Simulation summary

Calculations on rhombohedral NbTaLi₂O₆ (R3) with MACE-MPA-0 (machine-learned potential) yield an energy relative to the composition-weighted average of LiNbO₃ and LiTaO₃ in their R3c forms of -5.428 meV atom⁻¹.